Calculated properties

Within DFT (PBEsol), wurtzite AlAs (space group P63mc) (+3% shear strain between [0001] and [11-20]) is found to have an energy relative to the unstrained structure of 1.995 meV per atom and a shear stress σ_s of 0.930 GPa.
ordered MoS0.5Te1.5 (space group Imm2) (-1% biaxial strain in the (010) plane) was studied in r2SCAN+rVV10, where its energy relative to the unstrained structure equals 2.890 meV per atom and its average in-plane normal stress (+ tensile, − compressive) equals -1.820 GPa.